We ran HSE06@PBE on the (10-10) wurtzite zinc(II) selenide surface (P6_3mc) (3.5 Å film) and found that its VBM depth below vacuum is 6.44 eV. Measurements on ZnSe (F-43m) find an ionisation energy of 6.7 eV (approximate). When the (010) Fe3Co surface (Cmmm) (5.9 Å film) is calculated with DFT (PBEsol), the surface energy per unit area is 2.74 J/m^2. When the (100) V2RuCoGe2 surface (Pmn2_1) (5.7 Å film) is calculated with DFT (PBEsol), the electron work function is 4.56 eV. When In2AlGaZn2O8 (R3m) is calculated with DFT (PBE), the hole eff. mass (directional harmonic avg.) is 1.489 m_e, the polycrystalline shear modulus in the Voigt-Reuss-Hill approximation is 60.81 GPa, the E_VRH is 161.8 GPa, the elastic stiffness coefficient c11 is 238.5 GPa, the elastic stiffness coefficient c12 is 123.0 GPa and the elastic stiffness coefficient c13 is 113.7 GPa.